Computed values

Within r²SCAN, brittle cleavage along a (0001) sheet of Hf solutes occupying Ru lattice sites in hexagonal elemental ruthenium (P63/mmc) (3.95 Hf atoms/nm² (1 per 4 primitive in-plane cells), charge-neutral supercell, cleavage plane between atomic layers 2.13 Å apart, Hf in the crystal prior to cleavage) is found to have a Bader charge of Hf of 1.59 e, a shortest Hf-Ru distance of 2.704 Å and an expansion normal to the sheet of 0.11 Å.
An O atom (bonded to 4 In; 3.99 Å from the defect) at interstitial H (charge -1; as a hydroxyl; nearest metals In at 2.6 Å, In at 2.7 Å, In at 2.8 Å, In at 2.8 Å and In at 2.9 Å) in amorphous In2O3 was studied in r²SCAN (remark: such values missed their lab check; a learned potential made the glass; metals trap two of the electrons, and in HSE06 such forms are almost never as stable as charge +1; includes a lasting rearrangement of the glass), where its quadrupole coupling C_Q of ¹⁷O equals -1.59 MHz and its field-gradient asymmetry η equals 0.60.
a bilayer of HfSSe (Se-Hf-S from the bottom) on SnS2 in AbC AcB stacking (sites lettered from the bottom, anions in capitals, strained to a common lattice) was studied in r²SCAN+rVV10 (remark: not checked against measurements), where its valence band maximum relative to the vacuum above (at Γ) equals -6.071 eV, its share of the valence band maximum on layer 1 from the bottom equals 0.00 %, its share of the valence band maximum on layer 2 from the bottom equals 100 %, its conduction band minimum relative to the vacuum above (at M) equals -5.150 eV, its share of the conduction band minimum on layer 1 from the bottom equals 64 % and its share of the conduction band minimum on layer 2 from the bottom equals 36 %.
Within HSE06, a vanadium dopant on a Si site in zincblende SiGe (F-43m) (an ordered alloy, charge -1, spin 1, about Td symmetry, nucleus: Ge with 3 Si at 2.38 to 2.39 Å and 1 V at 2.47 Å, 2.47 Å from the atom with the most spin, mean of 4 alike) (remark: the isotropic part lacks core polarization) is found to have a principal ⁷³Ge hyperfine value (smallest in size) of 22.8 MHz, a principal ⁷³Ge hyperfine value (middle in size) of 22.8 MHz and a principal ⁷³Ge hyperfine value (largest in size) of 26.7 MHz.
Within GGA-PBEsol, polar orthorhombic (Pca21) HfO2 with Y on 9.38% of the cation sites and V on 9.38% of the cation sites (stress-free, one quasi-random Hf26Y3V3O64 cell) (remark: not checked against measurements) is found to have a lattice constant a of 5.292 Å, a lattice constant b of 5.015 Å and a lattice constant c of 5.066 Å.
Interstitial As in PbZrO3 (Pbam) was studied in r²SCAN with HSE06 band edges (remark: a lower state may be missing; an unsure finite-size correction), where its zero phonon line (electron capture at charge +5) equals 2.00 eV, its relaxation energy (electron capture at charge +5) equals 0.84 eV, its mean phonon energy (electron capture at charge +5) equals 59 meV, its lower bound on the Huang Rhys factor (electron capture at charge +5) equals 14.2, its classical barrier to nonradiative capture (electron capture at charge +5) equals 0.40 eV and its emission width at 300 K (electron capture at charge +5) equals 0.58 eV.
An In atom (bonded to 5 O at 2.04 to 2.15 Å) in amorphous indium zinc oxide with an atomic In:Zn ratio of 2:1 (non-defective cell, melt-quench realization 8) was studied in LAK on r²SCAN geometries (remark: such values missed their lab check, which had only other elements; a learned potential made the glass), where its quadrupole coupling C_Q of ¹¹⁵In equals 224 MHz.
An In atom (bonded to 5 O at 2.08 to 2.16 Å) in amorphous indium gallium oxide with an atomic In:Ga ratio of 2:1 (non-defective cell, melt-quench realization 7) was studied in LAK on r²SCAN geometries (remark: such values missed their lab check, which had only other elements; a learned potential made the glass), where its quadrupole coupling C_Q of ¹¹⁵In equals 117 MHz.
Within HSE06, Rh on Hf's site in HfZrO4 (Pc) (polar orthorhombic phase, Hf and Zr in alternate (001) planes, charge +1, spin 1, about C1 symmetry, nucleus: O with 1 Rh at 2.04 Å, 2 Zr at 2.14 to 2.27 Å and 1 Hf at 2.40 Å, 2.04 Å from the atom with the most spin) is found to have a principal ¹⁷O hyperfine value (smallest in size) of -1.29 MHz, a principal ¹⁷O hyperfine value (middle in size) of -2.34 MHz, a principal ¹⁷O hyperfine value (largest in size) of -23.2 MHz and a core-polarization part of the isotropic ¹⁷O hyperfine coupling of 5.28 MHz.
The band of the Al-C stretch of CH3 bonded to Al (mixed with the motion of the slab's own bonds; one mode per cell) at the reacting site after the step AlMe2* → AlMe* + Me* (earlier: AlMe3 monomer dissociates at its bond to Me) on amorphous InGaZnO4 with no adsorbates (slab model with a cell area of 1.2 nm²) was studied in GGA-PBEsol (remark: such values missed their lab check in r2SCAN+rVV10; one small patch, and a learned potential made the glass; the product may have lower forms), where its harmonic wavenumber equals 633 cm-1.
One He atom in amorphous Si44O66 (SiOₓ, x = 1.5) (at one cell's bottleneck, in a ring of 7 Si and 6 O atoms, centred 2.16 Å from the nearest atom of the undisturbed glass, closest contact He to O 2.34 Å) was studied in transition-state theory on r²SCAN+rVV10 (remark: not checked against measurements; the glass is a bond-switching model; uncertain by an order of magnitude or more; a real film may be far more permeable), where its log10 of the permeability in mol/(m s Pa) (that cell's, dilute gas, 25 °C) equals -19.0, its log10 of the permeability in mol/(m s Pa) (that cell's, dilute gas, 200 °C) equals -16.9, its log10 of the permeability in mol/(m s Pa) (that cell's, dilute gas, 400 °C) equals -15.8 and its log10 of the permeability in mol/(m s Pa) (that cell's, dilute gas, 900 °C) equals -14.7.
Ir-substituted hexagonal MoSi2(10-11) (one Mo site, 1.7 Å below the Si-terminated surface) was studied in rev-vdW-DF2 (remark: this method missed its lab check on pure metals), where its substitution energy (Ir taken from solid Ir, Mo returned to solid Mo) equals 0.06 eV and its segregation energy (from the like site 4.6 Å deep, negative if this site is favored) equals -0.56 eV.
Within r²SCAN with semicore states, an O atom (bonded to 3 In and 1 Zn at 1.92 to 2.20 Å) in amorphous indium zinc oxide with an atomic In:Zn ratio of 5:1 (non-defective cell, melt-quench realization 6) (remark: such values missed their lab check; a learned potential made the glass) is found to have a quadrupole coupling C_Q of ¹⁷O of 2.11 MHz.
HfO2 with the monoclinic P21/c structure, Mg acceptors on 6.25% of the cation sublattice, O-site vacancies (3.12%) providing charge compensation (εxx = εyy = -2% referred to the polar phase's (111) plane, this phase's own lowest-energy orientation, one SQS realization, Hf30Mg2O62) was studied in r²SCAN+rVV10 (remark: the monoclinic phase is strongly distorted), where its mean Bader charge of Mg equals 1.77 e, its mean Bader charge of Hf equals 2.72 e and its mean Bader charge of O equals -1.37 e.
The band of the bend of OH bonded to Si (the higher in wavenumber of 2 such; one mode per cell) at the reacting site after the step B-O-H* + HfCl4 → B-O-HfCl3* + HCl (earlier: BCl3 binds at O-H and loses Cl as HCl, then H2O replaces the grafted group's Cl with OH, releasing HCl (twice)) on α-cristobalite SiO2(101) with 4.9 single silanols per nm² (1.6 nm² cell) was studied in r²SCAN+rVV10 (remark: the product may have lower forms), where its share of the named motion in the band equals 78 %.
The complex formed by a N dopant on an O site and a N dopant on an O site in polar orthorhombic hafnium(IV) oxide (Pca21) (-1 charge state, spin-1/2, at O sites with 3 and 4 Hf neighbors at average distances of 2.10 and 2.18 Å respectively, near-C1 symmetry) was studied in HSE06 (remark: this charge is never the stable one; the electron may be partly the host's own), where its net spin on all the Hf atoms equals -0.01 electrons, its net spin on all the N atoms equals 0.88 electrons and its net spin on all the O atoms equals 0.13 electrons.
Vacancy-mediated migration of Sc in hexagonal Ti2AlN (P63/mmc) (substituting for Al, as a complex with a vacant Al site) was studied in RPBE on r²SCAN geometries (remark: the same calculation in r2SCAN missed its lab check; an upper bound; diffusion in real samples may be far faster), where its activation energy of diffusion with equilibrium vacancies (against bulk Al) equals 3.69 eV.
Within r²SCAN+rVV10, a bilayer of H-MoSTe (Te-Mo-S from the bottom) on H-MoSTe (S-Mo-Te from the bottom) in AbA BcB stacking (site letters run upward through the stack, cations lowercase and anions uppercase) (remark: not checked against measurements) is found to have an interlayer spacing between the facing atomic planes of 3.728 Å, an electrostatic potential step (vacuum above minus below) of -19.1 mV, an interlayer shear mode of rigid layers of 14.4 cm-1, an interlayer breathing mode of rigid layers of 26.6 cm-1, a splitting of the top two valence bands at K of 31 meV and a mean electrostatic potential at the upper layer's atoms minus the lower's of -15.8 mV.
NbI5/Si-terminated NbSi2(10-12) with an H precoverage of 9.8 nm⁻² (periodic surface cell of 1.53 square nanometres) was studied in rev-vdW-DF2 (remark: the surface itself rearranges; the layer rearranges into a higher form than its reference, and a lower one may exist), where its shortest bond from adsorbate Nb to surface Si equals 2.56 Å, its shortest bond from adsorbate Nb to surface Nb equals 3.48 Å, its shortest bond from adsorbate I to surface Si equals 2.97 Å, its shortest bond from adsorbate I to surface Nb equals 2.92 Å and its longest Nb-I bond length within the adsorbate equals 3.02 Å.
Within r²SCAN+rVV10, one triplet O2 molecule in amorphous Ta2O5 network (guest in the most stable position of one cell, its centre 2.5 Å from the nearest atom of the empty glass, nearest guest–host pair O–O at 2.65 Å) (remark: not checked against measurements; a learned potential made the glass; the search can miss sites where the gas takes an electron or reacts) is found to have a solution energy (from the free gas, negative if bound) of -0.21 eV and a zero-point correction to the solution energy of 0.04 eV.
Within optB88-vdW//rev-vdW-DF2, SiH2I2* → SiHI2* + H* on Cl-precovered, Si-terminated NiSi2(111) (8.7 Cl/nm²) (periodic surface cell of 1.15 square nanometres) (remark: the same calculation in rev-vdW-DF2 missed its lab check on clean surfaces' barriers; the surface itself rearranges; the layer rearranges into a higher form than its reference, and a lower one may exist) is found to have an activation barrier from the adsorbed reactant of 2.20 eV, an energy of the transition state relative to the gas-phase reactant of 1.69 eV and an energy of the transition state less that on the clean surface, both relative to the gas of 1.63 eV.
the aqueous cleavage of the Ge-Si bond of Ge(OH)-Si at a corner of a ten-atom cage cut from silicon and capped with H, as on a (111) face, with Si elsewhere (a cluster model of SiGe) by water (adduct-free direct route in pure H₂O, 3 explicit waters in addition to the reactants) was studied in ωB97M-V/SMD//B3LYP-D4 (remark: this method missed its lab check), where its electronic energy of the reactant complex relative to the separated reactants equals -34.3 kJ/mol, its electronic energy of the transition state relative to the separated reactants (Ge-O forms, Ge-Si breaks and H transfer) equals 114.2 kJ/mol and its electronic energy of the product complex relative to the separated reactants equals -21.8 kJ/mol.
The complex formed by a vacancy and a substitutional Mg atom in metallic silver (at the lowest point of the migration energy curve) was studied in RPBE (remark: the same calculation in PBEsol missed its lab check), where its relaxation volume equals -4.7 Å³.
A Zn atom (neighbours O at 1.96, 1.99, 1.99 and 2.08 Å; nearest metal Zn at 2.94 Å; 2.26 Å from the defect) at an O vacancy (charge +2; the missing O was bonded to 2 In and 2 Zn; nearest metals In at 2.2 Å, Zn at 2.3 Å, Zn at 2.5 Å, In at 2.7 Å and Zn at 2.9 Å) in amorphous indium zinc oxide with an atomic In:Zn ratio of 1:1 was studied in LAK on r²SCAN geometries (remark: such values missed their lab check; a learned potential made the glass; includes a lasting rearrangement of the glass), where its quadrupole coupling C_Q of ⁶⁷Zn equals 18.6 MHz and its field-gradient asymmetry η equals 0.52.
Ni on B's site in cubic BAs (F-43m) (in its lowest form at each charge) was studied in DD-r²SCAN (remark: not checked against measurements), where its lowest principal value of the elastic dipole (positive if it expands the crystal) (charge -2, Fermi level at the valence band top) equals 4.5 eV, its middle principal value of the elastic dipole (positive if it expands the crystal) (charge -2, Fermi level at the valence band top) equals 11.7 eV and its highest principal value of the elastic dipole (positive if it expands the crystal) (charge -2, Fermi level at the valence band top) equals 11.7 eV.
the reaction acac* → CH3C(O)CHC(CH2)O* + H* on Al/Cu-terminated η2-CuAl(001) (axes b < c < a) (acac: acetylacetonate) was studied in harmonic transition-state theory on optB88-vdW//rev-vdW-DF2 (remark: the same calculation in rev-vdW-DF2 missed its lab check on barriers), where its log10 of the forward rate constant in s⁻¹ (200 °C) equals 5.5, its log10 of the forward rate constant in s⁻¹ (300 °C) equals 6.5, its log10 of the forward rate constant in s⁻¹ (400 °C) equals 7.2 and its log10 of the backward rate constant in s⁻¹ (300 °C, per site at unit coverages) equals 2.4.
the gas-phase protolysis Ta(CH3)3(NH2)Cl + NH3 → Ta(CH3)3(NH2)2 + HCl was studied in ωB97M-V//ωB97X-D3(BJ) (remark: this method missed its lab check on activation energies; the saddle lies below the separated products; a lower saddle may exist), where its activation enthalpy at 298 K (from separated reactants, singlet path) equals 62.2 kJ/mol.
the gas-phase dissociation NbCl5(thf)⁺ → NbCl5⁺ + THF (thf: tetrahydrofuran) was studied in ωB97M-V//ωB97X-D3(BJ) (remark: not checked against measurements), where its dissociation energy at 0 K equals 1.81 eV.
The reaction O-H* + Ti(NMe2)4 → O-Ti(NMe2)3* + HNMe2 (first ligand exchange) on hydroxylated MgO(111), with 13.1 bridging OH per nm² (computational cell spanning 0.91 nm^2) was studied in r²SCAN+rVV10, where its zero-point correction to the adsorption energy before reaction equals 0.00 eV and its zero-point correction to the reaction energy (from the separated reactants to the separated products) equals 0.04 eV.
Within RPBE//r²SCAN+rVV10, the reaction GeH4(g) + H* → GeH3* + H2(g) (exchange with a surface group; the molecule's H atom bonds to the surface group's H atom, and the rest of the molecule stays on the surface) at a surface N adatom on InN(0001)-2×2, N adatom structure, H-covered (1.30 nm² simulation cell) (remark: not checked against measurements) is found to have an adsorption energy before reaction (negative if bound) of 0.21 eV, a reaction energy (from the separated reactants to the separated products) of 0.26 eV, a reaction energy (from the separated reactants to the adsorbed products, before desorption) of 0.31 eV and a desorption energy of the gaseous product of -0.06 eV.
A Ga atom (bonded to 4 O; 3.68 Å from the defect) at an O vacancy (charge 0; the missing O was bonded to 2 Ga and 1 Zn; nearest metals Ga at 1.0 Å, Ga at 2.0 Å, Zn at 2.4 Å, Zn at 3.1 Å and Zn at 3.6 Å) in amorphous In-Ga-Zn oxide (In:Ga:Zn = 1:3:6) was studied in LAK on r²SCAN geometries (remark: such values missed their lab check; a learned potential made the glass), where its quadrupole coupling C_Q of ⁷¹Ga equals -11.8 MHz.
a coherent, periodic (110) multilayer of perovskite-phase BaTiO3 and BaZrO3 (1/1 cation-plane stacking, zero stress, P4mm symmetry) was studied in HSE06 on r²SCAN+rVV10 geometries (remark: not checked against measurements), where its calculated band gap equals 3.97 eV.